When a vacuum-separated HfO2 (111) slab containing 6 cation planes and constructed from the non-centrosymmetric orthorhombic structure (space group Pca2_1) (c as the polar axis, negative surface decorated with H⁺ and positive surface with OH⁻, 2 of each per 1×2 cell of area 90 Å²) is calculated with r2SCAN+rVV10 (remark: not checked against measurements), the tensile surface stress along the 7.11 Å in-plane lattice vector (compression negative) is 4.94 N/m, the transverse surface stress (90° to the 7.11 Å cell axis, tensile > 0) is 3.47 N/m and the surface shear stress magnitude along the 7.11 Å cell vector is 0.45 N/m.